| formula | space group | system | theory | remark | CBM effective mass [m_e] |
|---|---|---|---|---|---|
| scandium selenide (ScSe<sub>2</sub>) | P-1 | two-dimensional structure, 3 layers | HISS+SOC | doubtful | 1.19 |